Computed values

B$_{2}$MgO$_{6}$Sn [No. 148], O monovacancy by r2SCAN with HSE06 band edges (remark: further charges may be stable) => zero phonon line (hole capture at charge +1) 3.04 eV, relaxation energy (hole capture at charge +1) 1.81 eV, mean phonon energy (hole capture at charge +1) 67 meV, lower bound on the Huang Rhys factor (hole capture at charge +1) 27.0, classical barrier to nonradiative capture (hole capture at charge +1) 0.21 eV, emission peak if radiative (hole capture at charge +1) 1.23 eV